DFT results

- Cs5F4Cl [C2/m, monoclinic], neutral point defect Va_F (site 1 of 2), simulation box of 30 atoms: DFT-PBEsol total spin moment per cell 1 μB, highest spin moment of any atom 0.023 μB